Calculated properties

Crystal	Symmetry	System	Functional	Remark	Result
Ta2Ir5RuGe4	I4/mmm	lattice parameters set to Ta2Ir5RuSi4 values	TM	doubtful	DOS within ~0.4 eV of EF 0.402 states/eV per atom
Ge3NbO8	Cmmm	on the lattice of Hf3NbO8	r²SCAN	-	DOS within ~0.4 eV of EF 0.163 states/eV per atom
In2Al5As6Bi	R3m	-	WC	-	DOS within ~0.4 eV of EF 0.114 states/eV per atom
ZrCoSi	Pnma	-1.2% biaxial strain in the (010) plane	optPBE-vdW	-	DOS within ~0.4 eV of EF 0.744 states/eV per atom; strain energy per atom 3.918 meV/atom; mean in-plane stress (negative in compression) -3.466 GPa